With HSE06@PBE, we obtain for a sheet of WMoS4 (+0.75% biaxial strain in its plane) an electron affinity χ of 3.85 eV.